DFT results

r²SCAN+U run on EuCu3O4 (europium copper oxide) (#223) finished: max. atomic moment = 6.20 μB, magnetization = 0.51 T, absolute DOS spin polarization at EF = 100 %, E(lowest non-FM order) − E(FM) = -17 meV per magnetic atom
r²SCAN run on Sr3YIr8 intermetallic (#160) finished: bulk modulus = 171 GPa
Boltzmann equation in r²SCAN run on AgAlTe2 (silver aluminum telluride) (#122) finished: ratio of coherence conductivity κc to total lattice thermal conductivity κL at 300 K (BTE with the r2SCAN functional) = 5.00 %, ratio of maximum to minimum directional lattice thermal conductivity at 300 K from the Boltzmann transport equation with the r2SCAN functional = 1.06, lattice thermal conductivity along the least conductive direction at 300 K (BTE, r2SCAN) = 1.58 W/mK, average frequency-normalised phonon linewidth at 300 K (Boltzmann transport, r2SCAN) = 2.50 %, orientation-averaged phonon thermal conductivity at 300 K from r²SCAN Boltzmann transport calculations = 1.65 W/mK, isotropically averaged lattice contribution to the thermal conductivity for a crystallite size of 20 nm at 300 K (DFT, r2SCAN) = 0.61 W/mK
r²SCAN run on SrCuP (strontium copper phosphide) (#194) finished: formation energy per atom = -0.96 eV per atom
r²SCAN+rVV10 run on epsilon-Ti2N finished: bulk modulus = 220 GPa
r²SCAN run on MgMnTe2 (magnesium manganese telluride) (#122) finished: max. atomic moment = 4.38 μB, magnetization = 0.00 T, E(lowest non-FM order) − E(FM) = -52 meV per magnetic atom
HSE run on BaMg2Sb2 (barium magnesium antimonide) (#164) finished: net magnetic moment μ = 0.00 μ_B/atom
r²SCAN run on RbScS2 (rubidium scandium sulfide) (#194) finished: net magnetic moment μ = 0.00 μ_B/atom